Calculated properties

Ca₅Zn₂Sn (I4/mcm, tetragonal), recoil-free γ-ray resonance absorption by tin-119 / r²SCAN / isomer shift against CaSnO3 or SnO2 (Sn): 1.85 mm/s / quadrupole splitting (Sn): -0.24 mm/s / field gradient Vzz (Sn): 2.85 ×10²¹ V/m² / field gradient's asymmetry (Sn): 0.00